Simulation summary

| compound | space group | system | method | remark | result |
|---|---|---|---|---|---|
| La4P2SbSe | P2/m | neutral Sb_Se defect, 32-atom supercell, referenced to the pure elements | PET-OMAD-S (machine-learned potential) | - | formation energy 1.99 eV |
| CN2VZr2 | P3m1 | - | v2-sregTM | - | density of states within about 0.4 eV of the Fermi energy 0.419 states/eV per atom |
| Co3CuPt4 | P4/mmm | - | GGA-PBEsol | - | speed of sound (shear waves, polycrystal) 2.616 km s⁻¹; Debye temperature from elastic constants 369.7 K |
| Nb8W | I4/mmm | (110) surface, 20.8 Å film | r²SCAN+SOC | - | density of states within about 0.2 eV of the Fermi energy 1.239 states/eV per atom |
| IrNiO6Ra2 | Fm-3m | Au_Ni defect, substitution level 1/4 | r²SCAN | doubtful: the cell's symmetry or starting geometry may have kept it from a lower structure | avg. dopant–NN distance (6 neighbors) 2.196 Å |
| ordered MoS1.5Te0.5 | - | sheet | r²SCAN | - | calculated width of the largest electronic gap close to EF 1.407 eV; calculated energy gap between occupied and unoccupied states 1.407 eV |
| strontium nitride hydride(11-20) slab | R-3m | slab thickness = 13.2 Å | PET-MAD-S 1.6 (machine-learned potential) | - | surface formation energy 1.01 J/m^2 |
| CrN7Ti4Zr2 | I4/mmm | vanadium on the titanium site (site 2 of 2), 12.5% V doping | PBEsol+DMFT | not the ground state | largest persistent d-electron local moment in the paramagnet 2.226 μB; instantaneous d-shell moment (maximum over sites) 2.717 μB |
| FeSb5Zr10 | C2 | - | HSE12s | - | density of states within about 0.4 eV of the Fermi energy 0.553 states/eV per atom; highest spin moment of any atom 3.447 μB |
| MgHfZn2 | Fm-3m | In substituting for Zn, 1 in 16 | GGA-PBEsol | - | density of states within about 0.4 eV of the Fermi energy 0.383 states/eV per atom |
| CoO6Pb2U | Fm-3m | - | PBEsol+U | - | average volume per atom 13.6 Å³/atom |
| scheelite-type barium tungstate | I4_1/a | Ag_W defect, substitution level 1/4 | HSE06 | - | energy of substitution 15.37 eV |